Computed values

[r²SCAN] ScTiAl in P6₃/mmc: reflectance (450 nm) = 47 %, reflectance (550 nm) = 54 %, reflectance (633 nm) = 56 %, reflectance (650 nm) = 56 %
[r2SCAN+rVV10] NiPtTe₃ in R-3m: reflectance (450 nm) = 54 %, reflectance (550 nm) = 58 %, reflectance (633 nm) = 59 %, reflectance (650 nm) = 59 %
[r²SCAN] Zr₂V₃Ru in R-3m: reflectance (450 nm) = 60 %, reflectance (550 nm) = 62 %, reflectance (633 nm) = 67 %, reflectance (650 nm) = 67 %
[r²SCAN] Pd₄AgAu₄ in I4/mmm: reflectance (450 nm) = 52 %, reflectance (550 nm) = 58 %, reflectance (633 nm) = 62 %, reflectance (650 nm) = 62 %
[r²SCAN] LaAg₂Zn in Cmcm: reflectance (450 nm) = 56 %, reflectance (550 nm) = 65 %, reflectance (633 nm) = 68 %, reflectance (650 nm) = 69 %
[r²SCAN] ScNi₄Cu₈ in I4/mmm: reflectance (450 nm) = 59 %, reflectance (550 nm) = 61 %, reflectance (633 nm) = 60 %, reflectance (650 nm) = 60 %
[r2SCAN+rVV10] AgAu₂AlTe₄ in I-42m: reflectance (450 nm) = 21 %, reflectance (550 nm) = 12 %, reflectance (633 nm) = 9 %, reflectance (650 nm) = 16 %
[r²SCAN] Ir2CuSn in Fm-3m: reflectance (450 nm) = 41 %, reflectance (550 nm) = 52 %, reflectance (633 nm) = 54 %, reflectance (650 nm) = 54 %
[r²SCAN] Pd₇InGa₂ in I4/mmm: reflectance (450 nm) = 54 %, reflectance (550 nm) = 61 %, reflectance (633 nm) = 62 %, reflectance (650 nm) = 62 %
[r²SCAN] Sc₃Cu₂Ga₇ in R-3m: reflectance (450 nm) = 59 %, reflectance (550 nm) = 58 %, reflectance (633 nm) = 60 %, reflectance (650 nm) = 60 %
[r²SCAN] TaVSi in P4/nmm: reflectance (450 nm) = 53 %, reflectance (550 nm) = 55 %, reflectance (633 nm) = 54 %, reflectance (650 nm) = 54 %
[r²SCAN] CrAl₅ in R-3c: reflectance (450 nm) = 65 %, reflectance (550 nm) = 63 %, reflectance (633 nm) = 62 %, reflectance (650 nm) = 61 %